triclinic Ta₂NbMo₂S₁₀ (space group P1, No. 1), Sb dopant on a S site (site 5 of 10), 1 in 20 by r2SCAN+rVV10+SOC (remark: doubtful: it includes the strain energy of another functional's geometry) => substitutional energy 2.59 eV
β-InSe (space group P63/mmc), Sn substituting for Se, 1 in 16 by HSE06+D3(BJ) (remark: doubtful: it includes the strain energy of another functional's geometry) => substitutional energy 3.31 eV
hexagonal ScPt₂Zn₃ (space group P6/mmm, No. 191), Ti dopant on a Sc site, 1 in 6 by PET-OMat-S (machine-learned potential) => substitutional energy 1.20 eV
hexagonal LaNi₂Ag₃ (space group P6/mmm, No. 191), Al dopant on a Ni site, 1 in 12 by GGA-PBEsol => substitutional energy -0.65 eV
orthorhombic Ir₂Si (space group Pnma, No. 62), Sn dopant on a Si site, 1 in 8 by HSE => substitutional energy 2.37 eV
hexagonal Pt₃B (space group P6₃22, No. 182), S dopant on a B site, 1 in 6 by rSCAN (remark: doubtful: it includes the strain energy of another functional's geometry) => substitutional energy 1.82 eV
Ti3Cu4In (space group P4/mmm), Zn substituting for In, 1 in 4 by r²SCAN => substitutional energy -0.05 eV
Yb3Si5 (space group P31m), In substituting for Si (3-fold site), 1 in 15 by HSE (remark: doubtful: it includes the strain energy of another functional's geometry) => substitutional energy 1.13 eV